DFT results

MACE-MPA-0 (machine-learned potential) predicts that GaAl2AsSb2 (Imm2) (at 4.5 GPa) has a min. optical phonon freq. at Γ (imag. as negative) of 65.00 cm^-1.
GFN1-xTB (tight binding) gives GeBi2Te4 (No. 166) (under biaxial strain of -2% in the (0001) plane) a min. optical phonon freq. at Γ (imag. as negative) of -142.2 cm^-1.
DFT (PBEsol) gives GeSi7 (No. 6) (-2.4% [001] uniaxial strain) a min. optical phonon freq. at Γ (imag. as negative) of 76.38 cm^-1.
PET-OMat-S (machine-learned potential) gives HfTiSe4 (No. 115) a min. optical phonon freq. at Γ (imag. as negative) of -71.71 cm^-1.